Calculated properties

When Cs2Ge2Hg3S8(110) [P-1] (8.0 Å slab) is calculated with r2SCAN meta-GGA, the electron affinity χ is 3.51 eV. We ran vdW-DF-cx on ordered Hg0.2Zn0.8S0.6Se0.4(010) [Imm2] (7.9 Å slab) and found that its electron affinity χ is 3.93 eV. When AcAt3(0001) [P63/m] (4.9 Å slab) is calculated with r2SCAN meta-GGA, the electron affinity χ is 2.98 eV. When a sheet of Nb3TeCl7 [P-3m1] (1 layer) is calculated with rVV10 (remark: doubtful), the electron affinity χ is 4.79 eV. When Bi2Se2Te(100) [Immm] (8.5 Å slab) is calculated with HSE06 hybrid DFT, the electron affinity χ is 4.01 eV. When F3Sn(001) [Fm-3m] (4.3 Å slab) is calculated with DFT-LDA, the electron affinity χ is 5.06 eV. We ran DFT (PBEsol) on the (11-20) surface of LiAgC2 [P-6m2] (3.8 Å film) and found that its electron affinity χ is 3.74 eV. We ran DFT-LDA on Pb3Se2Te(11-20) [P-3m1] (8.8 Å slab) and found that its electron affinity χ is 3.99 eV. We ran sX-LDA on AgAs2(001) [P21/c] (11.6 Å slab) and found that its electron affinity χ is 4.97 eV. When AcO6ScTe(11-20) [P312] (10.7 Å slab) is calculated with DFT-LDA, the electron affinity χ is 4.42 eV. We ran r2SCAN+D3(BJ) on Cu3Nb2O8(001) [P-1] (11.5 Å slab) (remark: not the ground state) and found that its electron affinity χ is 6.72 eV. We ran r2SCAN meta-GGA on a sheet of ScBiSb2Se6 (remark: doubtful) and found that its electron affinity χ is 4.40 eV. We ran r2SCAN meta-GGA on zinc metasilicate(010) [Pnc2] (10.8 Å slab) and found that its electron affinity χ is 3.55 eV. We ran SOGGA on the (010) surface of TaPt2Se3Te3 [Cm] (7.7 Å film) and found that its electron affinity χ is 4.82 eV. We ran WC on ordered GeS0.4Se0.2Te0.4(010) [Cm] (4.0 Å slab) and found that its electron affinity χ is 4.04 eV. We ran DFT (PBEsol) on Ca2S4Sn(100) [Pbam] (17.6 Å slab) and found that its electron affinity χ is 5.00 eV. We ran optB88-vdW on Cl6Cs2HgPd(100) [I4/mmm] (3.7 Å slab) and found that its electron affinity χ is 3.99 eV. When InNa5O4(010) [Pmmn] (7.6 Å slab) is calculated with HSE06 hybrid DFT, the electron affinity χ is 1.80 eV. When the (010) surface of Na2AgCl3 [Immm] (11.1 Å film) is calculated with DFT (PBEsol), the electron affinity χ is 2.77 eV. When a (001) slab of ferberite (iron(II) tungstate) (9.8 Å slab) is calculated with BEEF-vdW, the electron affinity χ is 5.91 eV. When an atomically thin sheet of Cu2S3Zr [P21/m] (number of layers: 2) is calculated with r2SCAN+D3(BJ) (remark: doubtful: the cells may differ in a second way, such as a distortion that only some of them made, so their differences needn't come from the stated change), the electron affinity χ is 4.55 eV. We ran HSE12s on ClKORb2(110) [Cmcm] (11.8 Å slab) and found that its electron affinity χ is 0.95 eV. When a sheet of TlCuS [P4/nmm] (1 layer) is calculated with MVS, the electron affinity χ is 2.50 eV. We ran optB86b-vdW on the (001) surface of orthorhombic TlO4Cl [Pnma] (11.2 Å film) and found that its electron affinity χ is 2.78 eV. When the (010) surface of CaTa2O6 [C2/m] (5.7 Å film) is calculated with r2SCAN+D3(BJ)-ATM, the electron affinity χ is 2.36 eV. When a sheet of Cu2MoSe4 is calculated with HSE12s, the electron affinity χ is 4.35 eV. When a slab model of the (001) surface of AgBS2 (around 9 Å in thickness, indices relative to the ordered structure's axes, outermost S exchanged for Te) is calculated with HSE12, the electron affinity χ is 3.74 eV. We ran r2SCAN meta-GGA on HgS3Sn2(100) [I4/mmm] (8.1 Å slab) and found that its electron affinity χ is 3.53 eV. We ran DFT-LDA on the (11-20) surface of CaHfO3 [R-3] (11.0 Å film) and found that its electron affinity χ is 2.59 eV. We ran r2SCAN meta-GGA on AgO8P3(110) [C2/m] (8.2 Å slab) and found that its electron affinity χ is 2.82 eV. We ran HISS+SOC on BrCl3Cs2Sn(100) [I4mm] (8.2 Å slab) and found that its electron affinity χ is 2.34 eV. We ran r2SCAN meta-GGA on B2GaP2Sb(11-20) [P3m1] (7.2 Å slab) and found that its electron affinity χ is 4.56 eV.